Compound & Symmetry & Theory & Calculated smallest direct gap [eV] \\
\hline
Sc2Ge2Te5 & P-3m1 & PW91 & 0.783 \\